According to r²SCAN on r²SCAN+rVV10 geometries, a surface Si atom (bonded to H and 3 Si; 0.2 Å below the adsorbate-free surface's top heavy atom) beside reacted HCOOH (split into CHO2 (on Si) and H (on Si)) on clean (100) surface of silicon with p(2×2) ordering of buckled dimers (surface concentration Γ = 0.85 nm⁻²) (remark: other products may be lower) has a Bader charge of Si (ground state) of 0.78 e and a Bader charge of Si (with the core hole, counting its charge) of -0.68 e.
At the r²SCAN on r²SCAN+rVV10 geometries level, a surface Si atom (bonded to 4 O, and to C of the adsorbate; 1.4 Å below the adsorbate-free surface's top heavy atom) beside intact adsorbed 1,3-dimethylimidazol-2-ylidene on SiO2 (amorphous, 4.1 surface OH per nm²) (surface concentration Γ = 0.69 nm⁻²) (remark: one small patch, and a learned potential made the glass; the surface is metastable, as it has a lower form; at best metastable, as a reacted form is lower) shows a Bader charge of Si (ground state) of 3.20 e and a Bader charge of Si (with the core hole, counting its charge) of 3.21 e.
At the r²SCAN on r²SCAN+rVV10 geometries level, a surface Si atom (bonded to 2 Co and Si, and to 2 O of the adsorbate; 1.3 Å below the adsorbate-free surface's top heavy atom) beside reacted O3 (split into 2 × O (on Si) and O (on Co and Si)) on bare CoSi2(111), ending in a Si-Co-Si trilayer (coverage 0.91 per nm²) (remark: other products may be lower) shows a Bader charge of Si (ground state) of 1.60 e and a Bader charge of Si (with the core hole, counting its charge) of 0.94 e.
According to r2SCAN, interstitial Si in 4H-SiC in P63mc (4H polytype, charge 0, on the Si site with 4 C at 1.89 to 1.90 Å) has a Bader charge of Si (one atom 1.0 Å from the defect's centre) of 1.47 e, a Bader charge of Si (one atom 1.1 Å from the defect's centre) of 1.52 e, a Bader charge of C (mean over 2 atoms 1.8 Å from the defect's centre) of -2.81 e, a Bader charge of C (mean over 2 atoms 2.3 Å from the defect's centre) of -2.79 e, a Bader charge of Si (mean over 4 atoms 2.9 Å from the defect's centre) of 2.70 e and a Bader charge of Si (mean over 3 atoms 3.3 Å from the defect's centre) of 2.73 e.